formula & space group & system & functional & remark & average electron effective mass [m_0] \\
\hline
NbVS$_5$ & Pmn2$_1$ & - & DFT-r2SCAN & doubtful: it relaxed to a cell whose proportions differ from the given one's by over 8% & 1.26 \\
AlF3 & Pm-3m & -1% biaxial strain in the (001) plane & r2SCAN+D3(BJ) & - & 0.57 \\
SrCaAsI & Pmm2 & - & DFT-PBEsol & - & 0.27 \\
HfZrSi$_2$O$_8$ & I$\bar{4}$ & - & DFT-PBE & - & 8.05 \\
Ba3Ti2SnO9 & Cmmm & - & r2SCAN+D3(BJ)-ATM & - & 2.15 \\
ordered KCl$_{0.5}$Br$_{0.5}$ & C2/m & - & WC & - & 0.40 \\
spinel cadmium indium oxide & - & - & DFT (LDA) & - & 0.13 \\
Sr$_2$LaFeO$_6$ & R$\bar{3}$ & - & DFT-PBE & - & 1.05 \\
In$_4$ScAlN$_6$ & P3m1 & - & PW91 & - & 0.13 \\
KAlTi$_2$O$_6$ & Amm2 & cell parameters taken from KAlZr$_2$O$_6$ & DFT (LDA) & - & 2.06 \\
ordered Ga$_{0.5}$Al$_{0.5}$N & P3m1 & +2% biaxial (0001) strain at constant perpendicular cell length & DFT-PBEsol & - & 0.22 \\
In$_2$AlP$_3$ & P3m1 & +1.6% [0001] uniaxial strain & GLLB-SC & - & 0.12 \\
K$_6$Si$_2$O$_7$ & P2$_1$/c & +4.5% equibiaxial strain in (100) & DFT-r2SCAN & - & 0.49 \\
Pb$_2$ZrSnO$_6$ & P4mm & - & DFT-PBE & - & 0.42 \\
ordered Al$_{0.25}$Ga$_{0.75}$P & R3m & - & PBE+D3(BJ) & - & 0.34 \\
KO & P-62m & - & DFT-PBE & - & 0.87 \\